optB88-vdW on rev-vdW-DF2 geometries gives an ordered monolayer of the phosphonic acid C6H2F5O3P (R-PO(OH)2 → RPO3H* + ½ H2, R = pentafluorophenyl) on (111) face of bare rhodium (3.22 molecules per nm², 2 per cell) (remark: this kind of calculation missed its lab check; such changes were mostly too negative; noisy by about 0.05 eV) a work function change upon coating of -0.40 eV.